DFT results

Crystal & Space group & Theory & Atomic volume [Å^3/atom] \\
\hline
TiMn2Rh & P4/nmm & r2SCAN meta-GGA & 15 \\
Ni$_{2}$ZrS$_{4}$ & P4$_{1}$22 & r2SCAN+rVV10 & 18 \\